Computed values

According to binary-encounter-Bethe (BEB) theory on G0W0 levels//ωB97X-D3(BJ), gaseous GaMeCl2 (name: dichloro(methyl)gallium) (remark: this method missed its lab check) has a σ$_{max}$ (total electron-impact ionization) of 12.5 Å². At the r²SCAN level, Hf_i at the 90° Shockley partial in silicon [Fd$\bar{3}$m] (Burgers vector 1/6⟨112⟩, line along ⟨110⟩, glide plane (111), core structure: glide set, with the double-period reconstruction, one defect per 15.4 Å of line) (remark: this method missed its lab check; an electronic state is unsure) shows a binding energy to the dislocation (positive = attractive) at a Fermi level 0.07 eV above the VBM of 0.94 eV and a binding energy to the dislocation (positive = attractive) at a Fermi level 0.59 eV above the VBM of 1.15 eV.